First-principles data

At the LDA level, neutral Sn on the Ge site in GeSi2C2Sn [P3m1] (24-site supercell) shows a N(E) within ~0.4 eV of E_F of 0.179 states/eV per atom.